Calculated properties

Al3AsS3 [Cm] was studied in MACE-MPA-0 (machine-learned potential), where its bulk modulus equals 44 GPa.

Within DFT-PBEsol, Mg2AsN3 [Cmc21] (+3.38% [100]/[001] shear strain) is found to have an onset of strong absorption (10 per μm) of 3.942 eV, a reflectance at 589 nm of 16.72 %, a refractive index at 589 nm of 2.384, an extinction coefficient at 589 nm of 0.000, a refractive index at 193 nm of 2.200 and an extinction coefficient at 193 nm of 1.344.

FeB-type TiSi (+3% [010]/[001] shear strain) was studied in rMS-RPBEl, where its density of states within about 0.2 eV of the Fermi level equals 0.294 states/eV per atom, its energy relative to the unstrained cell equals 3.992 meV/atom and its shear stress equals 2.845 GPa.

Ba2InKBr6 [R3] was studied in PET-OMAD-S (machine-learned potential), where its bulk modulus equals 14 GPa.